[DFT (PBEsol)] CoAgSn2 [P-3m1, trigonal]: density of states within about 0.2 eV of the Fermi level = 0.646 states/eV per atom, mean Fermi velocity = 5.490 10⁵ m/s
[DFT (r2SCAN)] VCrPt6 [P4/mmm, tetragonal]: density of states within about 0.2 eV of the Fermi level = 0.934 states/eV per atom, spin polarisation near the Fermi level = 44.87 %, largest spin moment on one atom = 3.366 μB